First-principles data

Sr4PtN (C2/c, no. 15)
functional: r²SCAN
11 component of the elastic stiffness tensor in Voigt notation: 66.2 GPa
12 component of the elastic stiffness tensor in Voigt notation: 18.9 GPa
13 component of the elastic stiffness tensor in Voigt notation: 36.1 GPa
22 component of the elastic stiffness tensor in Voigt notation: 50.2 GPa
23 component of the elastic stiffness tensor in Voigt notation: 15.6 GPa
33 component of the elastic stiffness tensor in Voigt notation: 62.0 GPa

HfTiAg2 (P4mm, no. 99)
functional: r²SCAN
11 component of the elastic stiffness tensor in Voigt notation: 156 GPa
12 component of the elastic stiffness tensor in Voigt notation: 98.6 GPa
13 component of the elastic stiffness tensor in Voigt notation: 103 GPa
33 component of the elastic stiffness tensor in Voigt notation: 157 GPa
44 component of the elastic stiffness tensor in Voigt notation: 76.4 GPa
66 component of the elastic stiffness tensor in Voigt notation: 83.0 GPa

AgCd2GaSe2S2 (Cm, no. 8)
functional: r2SCAN+rVV10
46 component of the elastic stiffness tensor in Voigt notation: -1.6 GPa

Sr2GeSe2S2 (P21/m)
functional: r2SCAN+rVV10
46 component of the elastic stiffness tensor in Voigt notation: -3.0 GPa